Calculated properties

Task: estimate the DFT (PBEsol) result for the (100) NiBa₂B₂O₆ surface (C2/m) (12.3 Å slab).
Answer: E_vac − E_VBM 3.26 eV

Task: estimate the hybrid DFT (HSE06) result for the (11-20) Na₂K₃RbAs₂ surface (P3m1) (10.6 Å slab).
Answer: E_vac − E_VBM 2.94 eV

Q: What does r2SCAN+rVV10 give for the (11-20) AlGaP₂ surface (R-3m) (5.8 Å slab)?
A: The E_vac − E_VBM is 5.16 eV.

Task: estimate the DFT (PBEsol) result for the (11-20) 2H delafossite CuYO₂ surface (8.8 Å slab).
Answer: E_vac − E_VBM 3.71 eV